Formula; Space group; Case; Theory; Remark; Isotropic ¹⁷⁷Hf hyperfine coupling a [MHz]; Axial ¹⁷⁷Hf hyperfine coupling b (A∥ = a + 2b) [MHz]
HfO2; Pca2_1, no. 29; complex of hydrogen at an interstitial site and an aluminum-on-hafnium substitution, charge +1, spin 1/2, about C1 symmetry, nucleus: Hf with 7 O at 2.08 to 2.28 Å, 3.46 Å from the atom with the most spin; HSE; "a lower, rearranged state exists; the electron may be partly the host's own; the isotropic part lacks core polarization"; -10.0; -0.30